Calculations on the recoil ejection of AlH from the surface of initially adsorbate-free Al(111) slab with H added at an areal density of 10.9 nm⁻² (AlH pushed outward along the surface normal as a whole, 3 Al-Al and 3 Al-H bonds to the substrate, Al 1.58 Å under the highest atom, 0.83 nm² surface cell, 0 K) with r2SCAN+rVV10 on r2SCAN geometries (remark: the same calculation in r2SCAN missed its lab check on differences between elements' cohesive energies) yield a frozen-geometry removal energy E$_{rem}$ of neutral AlH of 4.81 eV.
With RPBE ΔSCF on r2SCAN+rVV10 geometries, we obtain for a Br atom (in Br2Si; bonded to Si, and to Ir of the surface) of reacted SiBr4 (split into Br2Si (on Ir and O) and 2 × Br (on Ir)) on Ir(111) surface with a 1/4 ML (2×2) oxygen overlayer in fcc hollow sites (θ = 0.98 nm⁻²) (remark: not checked against measurements; other products may be lower) a Br 3d5/2 binding energy shift relative to Br bonded to Si in gas-phase SiBr$_4$ (work function of the adsorbate-free surface added) of -1.97 eV.
Calculations on Cl$_{\mathrm{Si}}$ in silicon (net charge: +2, unpaired electrons: 1, free-carrier scattering omitted) with r2SCAN + T-matrix and Boltzmann transport (remark: this method missed its lab check on dopants that give free carriers; leaves out scattering by the defect's spin or reorientation; rough, as it's largely extrapolated to long waves; rough, as an atom is too loosely held to be harmonic; its structure depends on the supercell's size) yield a k$_L$ (300 K, defect conc. 1e21 cm⁻³) of 11.1 W/(m K).
With harmonic transition-state theory on optB88-vdW//rev-vdW-DF2, we obtain for the surface reaction SiHCl$_3$* → SiCl$_3$* + H* on NiSi (111), Ni/Si-terminated, carrying 1.9 Cp per nm² beforehand (slab cell with a surface area of 1.54 nm²) (remark: the same calculation in rev-vdW-DF2 missed its lab check on clean surfaces' barriers; the saddle is mainly another motion than the bond's breaking; may be too fast, as any rise to the separated fragments isn't counted) a 200 °C forward rate constant, log10(k/s⁻¹) of 9.2, a 300 °C forward rate constant, log10(k/s⁻¹) of 9.6, a 400 °C forward rate constant, log10(k/s⁻¹) of 10.0 and a log10 of the unblocked reaction probability per gas-surface encounter at 300 °C (no blocking by the layer) of -0.7.
With HSE06 ΔSCF, we obtain for an Al atom (bonded to 3 N at 1.87 to 1.90 Å; 1.9 Å from the defect's centre; 6.2 Å into the Al0.25Ga0.75N from the interface at the N face (000-1) of GaN) at an N vacancy (charge 0; spin moment 1 μB; 6.1 Å into the Al0.25Ga0.75N from the interface at the Ga face (0001) of GaN) in a stack of coherent epitaxial film of Al$_{0.25}$Ga$_{0.75}$N on the (0001) surface of GaN (remark: atoms' shifts narrowly missed their lab check; one small model of the interface; the alloy is an ordered stand-in; the mean of any spin-split line; includes a move of the unpaired electrons, which photoemission may not show; the frozen core made Al's shifts 12% off in test molecules) a defect-induced shift in the Al 2p binding energy of the same atom of 0.02 eV.
With r2SCAN+rVV10, we obtain for the etch step *AuF + *F → AuF2(g) (the Au is an adatom, and takes F from the terrace) on Au(111) with a terrace F density of 0.9 per nm² (1.16 nm² slab cell) (remark: the open-shell product is less sure) a ZPE correction to the reaction energy toward the non-interacting products of 0.00 eV.
With r2SCAN molecular dynamics, we obtain for one impact of a neutral 15 eV Ar atom on bare Si$_{0.5}$Ge$_{0.5}$(100)-p(2×2) with asymmetric dimers (incident along the normal, aimed at a point 0.1 Å from the highest Si atom, on a line that passes 0.10 Å from Si 0.9 Å below the top and 1.97 Å from Ge 3.1 Å below the top, slab at 0 K) (remark: not checked against measurements; not converged with the k-mesh; one trajectory, not a mean) a number of the slab's original bonds that stay broken between surviving atoms after relaxing of 3 and a N$_{new}$, new bonds in the slab between remaining atoms after relaxing of 4.
Calculations on gaseous HSCH2CH2SH (name: 1,2-ethanedithiol) with G0W0@ωB97X-D3(BJ)//ωB97X-D3(BJ) (remark: not checked against measurements) yield an IE of occupied level 10, numbered from the top with degenerate levels merged of 21.7 eV, an IE of occupied level 11, numbered from the top with degenerate levels merged of 23.5 eV and an IE of occupied level 12, numbered from the top with degenerate levels merged of 26.0 eV.
Calculations on an In atom (bonded to 5 O; 3.37 Å from the defect) at interstitial H (charge -1; as H on metal; nearest metals Ga at 1.8 Å, In at 1.9 Å, Zn at 3.0 Å, In at 3.4 Å and In at 3.4 Å) in amorphous InGaZnO_x (In/Ga/Zn molar ratio 3/1/1) with LAK on r2SCAN geometries (remark: such values missed their lab check, which had only other elements; a learned potential made the glass; usually not the lowest form at this charge) yield a C_Q(¹¹⁵In) of -66 MHz.
With PBEsol on HSE06 geometries, we obtain for O$_{\mathrm{N}}$-C$_{\mathrm{N}}$ in h-boron nitride (at the measured lattice, charge +1, spin 1/2, about Cs symmetry, nucleus: B with 1 N at 1.40 Å, 1 C at 1.49 Å and 1 O at 1.49 Å, 1.49 Å from the atom with the most spin) an isotropic component of the boron-11 hyperfine interaction of -15.7 MHz, a b(¹¹B) (A∥ = a + 2b) of -2.77 MHz, a nuclear quadrupole coupling constant of ¹¹B of -3.72 MHz and a site spin magnetisation (Voronoi-cell integration) of 0.056 electrons.
With PBEsol on HSE06 geometries, we obtain for Zn$_{\mathrm{Al}}$ in aluminum nitride (charge +1, spin 1, about Cs symmetry, nucleus: Al with 4 N at 1.88 to 1.89 Å, 3.74 Å from the atom with the most spin, mean of 2 alike) a ²⁷Al nuclear quadrupole coupling constant (NQCC) of -1.80 MHz and a site spin magnetisation (Voronoi-cell integration) of 0.006 electrons.
Calculations on Mg on Hf's site next to Ta on Hf's site in HfO2 [Pca21] (charge 0, spin 1/2, about C1 symmetry, nucleus: Hf with 7 O at 2.02 to 2.26 Å, 2.24 Å from the atom with the most spin) with HSE06 (remark: this charge is never the stable one; the electron may be partly the host's own; the isotropic part lacks core polarization) yield an A$_{iso}$(¹⁷⁷Hf) of -15.8 MHz and an axial part (A∥ − A$_{iso}$)/2 of the ¹⁷⁷Hf hyperfine tensor of 0.33 MHz.
Calculations on an O atom (bonded to 2 In, 1 Ga and 1 Zn; to 1 In, 1 Ga and 1 Zn without the defect; 2.48 Å from the defect) at interstitial H (charge -1; as H on metal; nearest metals In at 1.8 Å, Zn at 2.4 Å, Zn at 2.5 Å, In at 2.8 Å and Zn at 3.0 Å) in amorphous InGaZnO_x (In/Ga/Zn molar ratio 2/1/3) with LAK on r2SCAN geometries (remark: such values missed their lab check; a learned potential made the glass; usually not the lowest form at this charge) yield a ¹⁷O quadrupole coupling C_Q (eQV_zz/h) of -4.86 MHz.
Calculations on the aqueous cleavage of the Si-H bond of SiH(SiH3)2-H (a cluster model of silicon) by HF (2 further explicit waters, etchant at 1 mol/L, associative path) with DLPNO-CCSD(T)/CBS//B3LYP-D4 plus ωB97M-V/SMD solvation (remark: this method missed its lab check; in ωB97M-V/SMD it lies below a neighboring minimum, so is no barrier from that side) yield a ΔG‡ of TS2 (Si–H scission with H transfer, 25 °C) measured from the separated reactants of 125.0 kJ/mol.
With HSE06 on r2SCAN geometries, we obtain for an O atom (bonded to 1 In and 2 Ga at 1.84 to 2.07 Å) in amorphous InGaZnO_x (In/Ga/Zn molar ratio 2/3/1) (quenched, defect-free, sample ID 7) (remark: such values missed their lab check; a learned potential made the glass) a ¹⁷O quadrupole coupling C_Q (eQV_zz/h) of 6.00 MHz.
With RPBE on r2SCAN geometries, we obtain for Re migration by the vacancy mechanism in VN [P-6m2] (on V's site, paired with a vacancy of V) (remark: the same calculation in r2SCAN missed its lab check) a diffusion activation energy at constant vacancy concentration of 2.33 eV.
With r²SCAN, we obtain for a Zn atom (bonded to 4 O; 2.81 Å from the defect) at interstitial H (charge +1; as a hydroxyl; nearest metals Zn at 2.4 Å, Ga at 2.5 Å, Zn at 2.6 Å, Ga at 2.6 Å and Zn at 2.8 Å) in amorphous ternary oxide containing gallium and zinc in a mole ratio of 1 to 5 (remark: not checked against measurements; a learned potential made the glass; without the cell's charged background, about 0.2 eV higher per unit of positive charge; with the core hole its sign may differ) a ΔE$_B$(Zn 1s, initial state) with respect to the pristine-film Zn average of -0.27 eV and a ΔE$_B$(Zn 1s, initial state) with respect to the same site in the defect-free cell of 0.10 eV.
With G0W0@ωB97X-D3(BJ)//ωB97X-D3(BJ), we obtain for gaseous Nb(OH)4 (name: tetrahydroxoniobium) (remark: not checked against measurements) an IE of occupied level 1, numbered from the top with degenerate levels merged of 6.9 eV, an IE of occupied level 2, numbered from the top with degenerate levels merged of 11.4 eV, an IE of occupied level 3, numbered from the top with degenerate levels merged of 11.7 eV, an IE of occupied level 4, numbered from the top with degenerate levels merged of 12.0 eV, an IE of occupied level 5, numbered from the top with degenerate levels merged of 12.3 eV and an IE of occupied level 6, numbered from the top with degenerate levels merged of 12.7 eV.
With r2SCAN+rVV10, we obtain for vacancy-compensated La-doped rocksalt Zn$_{0.67}$Mg$_{0.33}$O (La on 4.17% and vacancies on 2.08% of all cation sites) (unstressed, disorder represented by a single Zn$_{29}$Mg$_{16}$La$_2$O$_{48}$ quasirandom cell) a crystal volume per cation-sublattice site of 19.75 Å^3.
With LAK ΔSCF on r2SCAN geometries, we obtain for an O atom (bonded to 3 Hf at 2.07 to 2.45 Å and 1 Ti at 2.10 Å; 3.3 Å from the defect's centre; 2.0 Å into the amorphous HfO2 from the electrode's outer plane) at interstitial H (4.0 Å into the amorphous HfO2 from the electrode's outer plane) in a stack of amorphous HfO2 and amorphous SiO2 between TiN(001) electrodes with 1.7 more O per nm² (remark: atoms' shifts narrowly missed their lab check; one small model of the interface; the stack has a lower, rebuilt form; includes a wider rearrangement of the stack) a defect-induced shift in the O 1s binding energy of the same atom of -0.35 eV.
With HSE06 ΔSCF on r2SCAN geometries, we obtain for Ge$_{\mathrm{La}}$ in hexagonal lanthanum oxide [P-3m1, trigonal] (charge -3, atom: O with 3 La at 2.28 to 2.33 Å, 2.5 Å from the defect) (remark: such values missed their lab check) an O 1s core-level shift relative to the same site in the perfect crystal of -0.82 eV and an O 1s core-level binding energy shift relative to the average over O sites in the perfect crystal of -0.68 eV.
With r²SCAN, we obtain for V at the Σ11 (113)[1-10] symmetric tilt grain boundary in fcc Rh (one solute atom per 0.84 nm²) (remark: this method missed its lab check) a solute binding energy at the most stable site relative to a substitutional site in bulk Rh, negative if bound of -0.04 eV.
With PW6B95-D3(BJ)//ωB97X-D3(BJ), we obtain for the protonolysis reaction PtCl₂(CO)₂ + (CH₃)₂NNH₂ → Pt(CH₃N(CH₃)NH)Cl(CO)₂ + HCl in the gas phase (remark: the same calculation in ωB97M-V missed its lab check on activation energies) an enthalpic barrier at 298 K from infinitely separated reactants along the singlet reaction path of 136.5 kJ/mol.
Calculations on one additional Ge atom in an H-free amorphous SiOC network with 9% C (mean over the most stable site of each cell) with PBEsol on r2SCAN geometries (remark: not checked against measurements; the glass is a bond-switching model; a charge between them is left out, as it didn't stay on the guest) yield a (2+/0) CTL above the VBM of 1.77 eV.